Calculated properties

Calculations on GaN in the wurtzite structure ((0001) film at -1% biaxial strain) with DFT-LDA (remark: not checked against measurements) yield an a lattice parameter of 3.121 Å and a cell length c of 5.166 Å.

With DFT (r2SCAN), we obtain for an O atom (bonded to 1 In, 1 Ga and 2 Zn; 3.39 Å from the defect) at interstitial H (charge +1; as a hydroxyl; nearest metals Zn at 2.3 Å, Zn at 2.4 Å, In at 2.6 Å, Zn at 2.7 Å and Ga at 2.9 Å) in InGaZnO4 (amorphous, low density, 4.75 g/cm³) (remark: not checked against measurements; a learned potential made the glass; without the cell's charged background, about 0.2 eV higher per unit of positive charge; with the core hole its sign may differ) an O 1s XPS binding energy shift (initial-state approximation) referenced to the mean of all O sites in the defect-free film of -0.38 eV and an initial-state contribution to the O 1s binding energy shift, referenced to the same atom with no defect present of 0.10 eV.